Simulation summary

| Crystal | Symmetry | System | Theory | Remark | Mean nuclear magnetic shielding of cadmium-113 [ppm] |
|---|---|---|---|---|---|
| tetragonal CuCd$_2$GaTe$_4$ | I-4 | element: Cd | DFT-PBEsol | with PBEsol standing in | 3039 |